First-principles data

Calculations on interstitial fluorine in rhombohedral Mn₃CoSi₄ (space group R3) with DFT (r2SCAN) (remark: with the framework broken) yield a binding energy of one added F atom of -0.56 eV.

With DFT (r2SCAN), we obtain for the hexagonal CaSmGa (112̄4) surface (space group P6₃/mmc) an adsorption energy of whole NH3 in r2SCAN of -0.88 eV.